[DFT (PBEsol)] PbAg5 in R32 (remark: without LO-TO splitting): highest zone-center phonon frequency = 153 cm⁻¹
[PET-OMAD-S (machine-learned potential)] ZnRhHf2 in P4/mmm (remark: without LO-TO splitting): highest zone-center phonon frequency = 166 cm⁻¹
[hybrid DFT (HSE06)] CaTi2Ir2 in I4/mmm, at 2.5 GPa (remark: without LO-TO splitting): highest zone-center phonon frequency = 312 cm⁻¹
[PET-MAD-S 1.6 (machine-learned potential)] ScCuSe2 in R-3m (remark: without LO-TO splitting): highest zone-center phonon frequency = 321 cm⁻¹
[DFT (r2SCAN)] Sr2GeO4 in P21/m (remark: without LO-TO splitting): highest zone-center phonon frequency = 748 cm⁻¹
[PET-MAD-S 1.6 (machine-learned potential)] Mo2VZr2 in R-3m, with the lattice vectors of Ti2VMo2 (remark: without LO-TO splitting): highest zone-center phonon frequency = 277 cm⁻¹
[DFT (PBEsol)] AlLuY2O6 in R-3, +2% biaxial strain parallel to (10-10) (remark: without LO-TO splitting): highest zone-center phonon frequency = 653 cm⁻¹
[DFT (r2SCAN)] GaMnGe in P4/nmm, -0.8% strain applied along the [100] axis (remark: without LO-TO splitting): highest zone-center phonon frequency = 260 cm⁻¹
[MACE-MPA-0 (machine-learned potential)] Z-phase CrTaN, +0.5% biaxial strain parallel to (100) (remark: without LO-TO splitting): highest zone-center phonon frequency = 406 cm⁻¹
[DFT (PBEsol)] GeSi2 in P-3m1, at 2 GPa (remark: without LO-TO splitting): highest zone-center phonon frequency = 500 cm⁻¹
[vdW-DF2] MgK2GeTe4 in I-42m (remark: without LO-TO splitting): highest zone-center phonon frequency = 239 cm⁻¹
[DFT (PBEsol)] AlGa3As4 in P-4m2 (remark: without LO-TO splitting): highest zone-center phonon frequency = 376 cm⁻¹